Simulation summary

formula & symmetry & method & remark & result \\
\hline
Ba2La2Bi3(211) surface & I213, no. 199 & PET-MAD, on structures that it relaxed and DFT didn't & on the second side of (211), with the saddle 0.81 eV below the gas & Ea(N2(g) dissociative adsorption, MLIP//MLIP) 0.00 eV \\
Ru5Rh7(0001) surface & R-3m, no. 166 & PET-MAD, on structures that it relaxed and DFT didn't & on the RuRh3 side of (0001), nearest to Rh and Ru & Ea(N2(g) dissociative adsorption, MLIP//MLIP) 1.44 eV; N2 dissociation barrier from the adsorbed state, with energies and relaxed structures from a machine-learned interatomic potential 2.15 eV; transition-state energy ETS for dissociative adsorption of N2 (ML force field for both relaxation and energies) 1.44 eV \\
CeIr3B(001) surface & Cm, no. 8 & PET-MAD, on structures that it relaxed and DFT didn't & on the CeIr2 side of (001), next to Ce and Ir & Ea(N2(g) dissociative adsorption, MLIP//MLIP) 0.58 eV; N2 dissociation barrier from the adsorbed state, with energies and relaxed structures from a machine-learned interatomic potential 1.90 eV; transition-state energy ETS for dissociative adsorption of N2 (ML force field for both relaxation and energies) 0.58 eV; machine-learned force field (MLFF) energy of side-by-side N2 dissociation products at MLFF-optimized geometries 0.39 eV \\
ScCoSi(101) surface & Pnma, no. 62 & PET-MAD, on structures that it relaxed and DFT didn't & on (101), next to Co, Sc and Si & Ea(N2(g) dissociative adsorption, MLIP//MLIP) 0.71 eV; machine-learned force field (MLFF) energy of side-by-side N2 dissociation products at MLFF-optimized geometries -0.03 eV \\